Computed values

crystal  system  functional  remark  result
a-In–Ga–Zn–O with cation ratio In:Ga:Zn = 2:3:1  O atom (neighbours Ga at 1.90 Å (which has 3 O), Ga at 1.96 Å (5 O), In at 2.13 Å (5 O); 2.66 Å from the defect) at an O vacancy holding two H (charge +1; as H2; the missing O was bonded to 1 In, 2 Ga and 1 Zn; nearest metals Ga at 2.1 Å, Ga at 2.3 Å, In at 2.4 Å, Zn at 2.8 Å and Ga at 3.4 Å)  DFT-r2SCAN  a learned potential made the glass; this form is never the stable one in HSE06  s contribution to the local spin moment in the PAW sphere 0.006 electrons; spin-up minus spin-down p occupancy of the atom's PAW sphere 0.047 electrons
reduced-density amorphous InGaZnO4 (ρ = 4.75 g cm⁻³)  In atom (neighbours O at 2.10, 2.11, 2.15, 2.19 and 2.22 Å; nearest metal Ga at 3.01 Å; 7.28 Å from the defect) at an O vacancy holding one H (charge 0; as H on metal; the missing O was bonded to 1 Ga and 3 Zn; nearest metals Ga at 1.6 Å, Zn at 1.8 Å, Zn at 2.2 Å, Zn at 3.7 Å and Zn at 3.8 Å)  LAK on r2SCAN geometries  a learned potential made the glass; this form is never the stable one in HSE06  s contribution to the local spin moment in the PAW sphere 0.003 electrons; spin-up minus spin-down p occupancy of the atom's PAW sphere 0.002 electrons; atomic d spin population ρ_d within the PAW radius 0.000 electrons
amorphous In-Ga oxide (In:Ga = 1:5)  H atom (neighbours Ga at 2.18 Å (which has 4 O); nearest O at 2.46 and 2.51 Å) with the most spin in its sphere at interstitial H (charge 0; as H on metal; nearest metals Ga at 2.2 Å, Ga at 2.9 Å, In at 3.1 Å, Ga at 3.3 Å and Ga at 3.3 Å)  LAK on r2SCAN geometries  a learned potential made the glass; the structure isn't a minimum in HSE06; this form is never the stable one in HSE06  s contribution to the local spin moment in the PAW sphere 0.350 electrons
a-In–Ga–Zn–O with cation ratio In:Ga:Zn = 4:2:3  In atom (neighbours O at 2.06, 2.08, 2.17, 2.19 and 2.24 Å; nearest metal In at 3.09 Å; 2.48 Å from the defect) at interstitial H (charge 0; as H on metal; nearest metals In at 2.0 Å, In at 2.2 Å, Ga at 2.3 Å, In at 2.5 Å and In at 3.3 Å)  DFT-r2SCAN  a learned potential made the glass; this form is never the stable one in HSE06  s contribution to the local spin moment in the PAW sphere -0.002 electrons; spin-up minus spin-down p occupancy of the atom's PAW sphere -0.003 electrons; atomic d spin population ρ_d within the PAW radius 0.000 electrons
a-In–Ga–Zn–O with cation ratio In:Ga:Zn = 1:3:6  Ga atom (neighbours O at 1.80, 1.83, 1.86 and 1.93 Å; nearest metal Zn at 3.02 Å; 3.93 Å from the defect) at an O vacancy (charge +1; the missing O was bonded to 1 Ga and 3 Zn; nearest metals Zn at 1.7 Å, Zn at 1.7 Å, Zn at 2.5 Å, Ga at 2.8 Å and Zn at 3.1 Å)  DFT-r2SCAN  a learned potential made the glass; this form is never the stable one in HSE06  s contribution to the local spin moment in the PAW sphere 0.002 electrons; spin-up minus spin-down p occupancy of the atom's PAW sphere 0.002 electrons; atomic d spin population ρ_d within the PAW radius 0.001 electrons
amorphous Ga-Zn-O with Ga:Zn = 1:1  Zn atom (neighbours O at 1.91, 1.93, 1.96 and 2.00 Å; nearest metal Ga at 3.10 Å; 7.06 Å from the defect) at an O vacancy holding one H (charge 0; as H on metal; the missing O was bonded to 1 Ga and 3 Zn; nearest metals Zn at 1.7 Å, Zn at 2.0 Å, Ga at 2.2 Å, Zn at 2.3 Å and Ga at 3.3 Å)  HSE06 on r2SCAN geometries  a learned potential made the glass; this form is never the stable one in HSE06  s contribution to the local spin moment in the PAW sphere 0.002 electrons; spin-up minus spin-down p occupancy of the atom's PAW sphere 0.001 electrons; atomic d spin population ρ_d within the PAW radius 0.001 electrons
amorphous Ga-Zn-O with Ga:Zn = 5:1  H atom (neighbours Ga at 1.59 Å (which has 4 O); nearest O at 2.53 and 2.57 Å) at an O vacancy holding one H (charge 0; as H on metal; the missing O was bonded to 3 Ga; nearest metals Ga at 1.6 Å, Ga at 1.7 Å, Ga at 1.9 Å, Zn at 3.2 Å and Ga at 3.3 Å)  LAK on r2SCAN geometries  a learned potential made the glass; this form is never the stable one in HSE06  s contribution to the local spin moment in the PAW sphere 0.004 electrons
a-In–Ga–Zn–O with cation ratio In:Ga:Zn = 1:2:1  Ga atom (neighbours O at 1.81, 1.81 and 1.85 Å; H at 1.71 Å; nearest metal Ga at 3.09 Å; 1.71 Å from the defect) at interstitial H (charge 0; as H on metal; nearest metals Ga at 1.7 Å, Ga at 2.7 Å, In at 2.9 Å, Ga at 3.0 Å and Ga at 3.1 Å)  DFT-r2SCAN  a learned potential made the glass; this form is never the stable one in HSE06  s contribution to the local spin moment in the PAW sphere -0.013 electrons; spin-up minus spin-down p occupancy of the atom's PAW sphere 0.039 electrons; atomic d spin population ρ_d within the PAW radius 0.034 electrons
amorphous In-Zn-O with In:Zn = 1:5  O atom (neighbours Zn at 1.98 Å (which has 4 O), Zn at 2.03 Å (4 O), In at 2.11 Å (3 O), In at 2.34 Å (5 O); 3.35 Å from the defect) at an O vacancy holding one H (charge 0; as H on metal; the missing O was bonded to 1 In and 2 Zn; nearest metals In at 1.7 Å, Zn at 2.2 Å, Zn at 2.5 Å, Zn at 2.6 Å and Zn at 3.1 Å)  HSE06 on r2SCAN geometries  a learned potential made the glass; this form is never the stable one in HSE06  s contribution to the local spin moment in the PAW sphere 0.003 electrons; spin-up minus spin-down p occupancy of the atom's PAW sphere 0.052 electrons
a-In–Ga–Zn–O with cation ratio In:Ga:Zn = 1:3:2  Ga atom (neighbours O at 1.85, 1.88, 1.88 and 1.94 Å; nearest metal Ga at 2.89 Å; 2.43 Å from the defect) at interstitial H (charge 0; as H on metal; nearest metals Zn at 1.8 Å, Ga at 2.4 Å, Ga at 2.6 Å, Ga at 3.1 Å and Ga at 3.3 Å)  DFT-r2SCAN  a learned potential made the glass; this form is never the stable one in HSE06  s contribution to the local spin moment in the PAW sphere -0.002 electrons; spin-up minus spin-down p occupancy of the atom's PAW sphere -0.001 electrons; atomic d spin population ρ_d within the PAW radius 0.003 electrons
amorphous Ga-Zn-O with Ga:Zn = 2:1  O atom (neighbours Ga at 1.86 Å (which has 3 O), Ga at 1.88 Å (4 O), Ga at 1.89 Å (4 O); 5.42 Å from the defect) at an O vacancy holding one H (charge 0; as H on metal; the missing O was bonded to 2 Ga and 1 Zn; nearest metals Ga at 1.9 Å, Ga at 2.0 Å, Zn at 2.1 Å, Ga at 2.6 Å and Zn at 3.1 Å)  HSE06 on r2SCAN geometries  a learned potential made the glass; this form is never the stable one in HSE06  s contribution to the local spin moment in the PAW sphere 0.007 electrons; spin-up minus spin-down p occupancy of the atom's PAW sphere 0.041 electrons
a-In–Ga–Zn–O with cation ratio In:Ga:Zn = 2:1:1  In atom (neighbours O at 2.11, 2.13, 2.15, 2.21 and 2.30 Å; nearest metal Ga at 3.04 Å; 2.28 Å from the defect) at an O vacancy (charge +1; the missing O was bonded to 2 In and 2 Zn; nearest metals In at 2.1 Å, Zn at 2.2 Å, In at 2.3 Å, Zn at 2.5 Å and Zn at 3.5 Å)  DFT-r2SCAN  a learned potential made the glass; it may ionize in a larger cell; this form is never the stable one in HSE06  s contribution to the local spin moment in the PAW sphere 0.026 electrons; spin-up minus spin-down p occupancy of the atom's PAW sphere 0.014 electrons; atomic d spin population ρ_d within the PAW radius 0.005 electrons
a-In–Ga–Zn–O with cation ratio In:Ga:Zn = 1:1:2  Zn atom (neighbours O at 1.87, 1.91 and 1.96 Å; nearest metal Ga at 3.02 Å; 2.51 Å from the defect) at an O vacancy holding one H (charge 0; as H on metal; the missing O was bonded to 2 Ga and 1 Zn; nearest metals Ga at 1.9 Å, Zn at 2.5 Å, Ga at 2.7 Å, Zn at 3.1 Å and Zn at 3.2 Å)  HSE06 on r2SCAN geometries  a learned potential made the glass; this form is never the stable one in HSE06  s contribution to the local spin moment in the PAW sphere 0.005 electrons; spin-up minus spin-down p occupancy of the atom's PAW sphere 0.010 electrons; atomic d spin population ρ_d within the PAW radius 0.006 electrons
a-In–Ga–Zn–O with cation ratio In:Ga:Zn = 1:4:1  Zn atom (neighbours O at 1.91, 1.96 and 1.96 Å; nearest metal Ga at 2.61 Å; 4.74 Å from the defect) at an O vacancy holding one H (charge 0; as H on metal; the missing O was bonded to 1 In, 1 Ga and 2 Zn; nearest metals Zn at 1.7 Å, Zn at 1.9 Å, Ga at 2.2 Å, In at 2.4 Å and Ga at 3.5 Å)  LAK on r2SCAN geometries  a learned potential made the glass; this form is never the stable one in HSE06  s contribution to the local spin moment in the PAW sphere 0.040 electrons; spin-up minus spin-down p occupancy of the atom's PAW sphere 0.054 electrons; atomic d spin population ρ_d within the PAW radius 0.018 electrons
a-In–Ga–Zn–O with cation ratio In:Ga:Zn = 2:1:2  O atom (neighbours Zn at 1.94 Å (which has 4 O), Ga at 2.00 Å (5 O), In at 2.24 Å (5 O), In at 2.26 Å (5 O); 2.63 Å from the defect) at interstitial H (charge 0; as H on metal; nearest metals Zn at 1.7 Å, Zn at 1.8 Å, In at 2.9 Å, In at 3.3 Å and In at 3.5 Å)  LAK on r2SCAN geometries  a learned potential made the glass; the structure isn't a minimum in HSE06; this form is never the stable one in HSE06  s contribution to the local spin moment in the PAW sphere 0.003 electrons; spin-up minus spin-down p occupancy of the atom's PAW sphere 0.085 electrons
amorphous In-Zn-O with In:Zn = 5:1  In atom (neighbours O at 2.13, 2.19, 2.20, 2.23 and 2.32 Å; nearest metal In at 3.06 Å; 1.85 Å from the defect) with the most spin in its sphere at an O vacancy (charge +1; the missing O was bonded to 3 In; nearest metals In at 1.9 Å, In at 2.0 Å, In at 2.1 Å, In at 3.5 Å and In at 3.8 Å)  DFT-r2SCAN  a learned potential made the glass; it may ionize in a larger cell; this form is never the stable one in HSE06  s contribution to the local spin moment in the PAW sphere 0.043 electrons; spin-up minus spin-down p occupancy of the atom's PAW sphere 0.030 electrons; atomic d spin population ρ_d within the PAW radius 0.007 electrons
amorphous In-Zn-O with In:Zn = 1:2  Zn atom (neighbours O at 1.89, 1.95 and 1.99 Å; nearest metal Zn at 2.58 Å; 1.8 Å from the defect) with the most spin in its sphere at an O vacancy (charge +1; the missing O was bonded to 3 In and 2 Zn; nearest metals Zn at 1.8 Å, In at 2.2 Å, In at 2.4 Å, Zn at 2.5 Å and In at 2.7 Å)  LAK on r2SCAN geometries  a learned potential made the glass; it may ionize in a larger cell; this form is never the stable one in HSE06  s contribution to the local spin moment in the PAW sphere 0.050 electrons; spin-up minus spin-down p occupancy of the atom's PAW sphere 0.053 electrons; atomic d spin population ρ_d within the PAW radius -0.001 electrons
amorphous Ga2O3  Ga atom (neighbours O at 1.90, 1.94, 1.95, 1.97, 1.99 and 2.21 Å; nearest metal Ga at 2.94 Å; 4.88 Å from the defect) at an O vacancy (charge +1; the missing O was bonded to 3 Ga; nearest metals Ga at 1.9 Å, Ga at 2.0 Å, Ga at 2.2 Å, Ga at 3.1 Å and Ga at 3.3 Å)  HSE06 on r2SCAN geometries  a learned potential made the glass; this form is never the stable one in HSE06  s contribution to the local spin moment in the PAW sphere 0.003 electrons; spin-up minus spin-down p occupancy of the atom's PAW sphere 0.002 electrons; atomic d spin population ρ_d within the PAW radius 0.001 electrons
amorphous Ga-Zn-O with Ga:Zn = 1:2  O atom (neighbours Ga at 1.87 Å (which has 3 O), Zn at 1.94 Å (4 O), Zn at 1.98 Å (4 O), Zn at 2.21 Å (4 O); 3.04 Å from the defect) at an O vacancy (charge +1; the missing O was bonded to 2 Ga and 1 Zn; nearest metals Ga at 1.7 Å, Zn at 1.9 Å, Zn at 2.5 Å, Ga at 3.2 Å and Zn at 3.6 Å)  HSE06 on r2SCAN geometries  a learned potential made the glass; this form is never the stable one in HSE06  s contribution to the local spin moment in the PAW sphere 0.005 electrons; spin-up minus spin-down p occupancy of the atom's PAW sphere 0.050 electrons
a-In–Ga–Zn–O with cation ratio In:Ga:Zn = 1:1:4  O atom (neighbours Ga at 1.81 Å (which has 3 O), Zn at 2.02 Å (5 O), In at 2.14 Å (5 O); 2.98 Å from the defect) at an O vacancy (charge +1; the missing O was bonded to 2 Ga and 1 Zn; nearest metals Ga at 1.6 Å, Zn at 1.8 Å, Ga at 2.0 Å, Ga at 3.3 Å and Ga at 3.4 Å)  DFT-r2SCAN  a learned potential made the glass; it may ionize in a larger cell; this form is never the stable one in HSE06  s contribution to the local spin moment in the PAW sphere 0.004 electrons; spin-up minus spin-down p occupancy of the atom's PAW sphere 0.057 electrons
amorphous In-Zn-O with In:Zn = 1:3  In atom (neighbours O at 2.05, 2.06 and 2.11 Å; nearest metal Zn at 3.16 Å; 1.77 Å from the defect) with the most spin in its sphere at an O vacancy (charge +1; the missing O was bonded to 2 In and 2 Zn; nearest metals In at 1.8 Å, In at 2.3 Å, Zn at 2.5 Å, Zn at 2.9 Å and Zn at 2.9 Å)  LAK on r2SCAN geometries  a learned potential made the glass; it may ionize in a larger cell; this form is never the stable one in HSE06  s contribution to the local spin moment in the PAW sphere 0.092 electrons; spin-up minus spin-down p occupancy of the atom's PAW sphere 0.072 electrons; atomic d spin population ρ_d within the PAW radius 0.009 electrons
amorphous In-Ga-O with In:Ga = 1:1  O atom (neighbours Ga at 1.94 Å (which has 5 O), In at 2.10 Å (4 O), In at 2.24 Å (6 O), In at 2.27 Å (6 O); 3.38 Å from the defect) at an O vacancy (charge +1; the missing O was bonded to 1 In and 2 Ga; nearest metals Ga at 1.7 Å, In at 1.9 Å, Ga at 2.5 Å, Ga at 3.3 Å and In at 3.4 Å)  HSE06 on r2SCAN geometries  a learned potential made the glass; this form is never the stable one in HSE06  s contribution to the local spin moment in the PAW sphere 0.003 electrons; spin-up minus spin-down p occupancy of the atom's PAW sphere 0.046 electrons